DFT results

* Li4Be3B3 [Im-3m], (332) surface: DFT-r2SCAN electron work function 2.6 eV
* rhombohedral Cu3LiRe6S8Te3 [R-3c, #167]: DD-r2SCANH with spin-orbit coupling calculated band-gap energy 1.8 eV
* rhombohedral N2ScTi [R-3m, #166], spin-orbit: if heavy: DFT-r2SCAN electrical resistivity due to phonon scattering at room temperature in the direction of highest conductivity (r²SCAN plus any spin-orbit coupling correction) 14.61 micro-ohm cm, resistivity along the most resistive direction divided by that along the least resistive (r²SCAN, any spin-orbit correction included) 1.07, electrical resistivity due to phonon scattering at 77 K in the Ziman approximation, using r2SCAN with any correction for spin-orbit interaction 0.74 micro-ohm cm, phonon-limited TCR at room temperature (r2SCAN, including any SOC correction) 0.489 % per K, electron momentum relaxation time at room temperature (Drude model) 9.7 fs, ħω_p (r²SCAN) 5.74 eV
* orthorhombic CsCuMgTe3 [Cmcm, #63]: optB86b-vdW magnetic moment 0.0 μB/atom
* rhombohedral C2N2Ta3Ti [R-3m, #166]: DFT-r2SCAN r2SCAN resistivity of a square wire of width 8 nm at room temperature 44.9 micro-ohm cm
* monoclinic CuRuSe4 [P21/c, #14]: DFT-r2SCAN E_hull (compound itself excluded from the hull) 10 meV per atom, D(EF) 0.48 per eV per atom
* cubic CGe4O6 [F-43m, #216]: DFT-r2SCAN electron effective mass in the lightest direction 0.39 m_0, heaviest principal electron mass 0.39 m_0, energy of the next band above the CBM at the same k-point, relative to the CBM 1.71 eV, minimum energy separation to the next conduction band for states near the CBM 1.66 eV, energy of the lowest opposite-spin conduction state above the conduction band minimum 0.00 eV, hole effective mass in the lightest direction 12.89 m_0
* hexagonal Al3KP4Sn [P63mc, #186]: r2SCAN+rVV10 density 2.91 g cm⁻³, E_hull (compound itself excluded from the hull) 35 meV per atom, E_coh per atom 3.92 eV atom⁻¹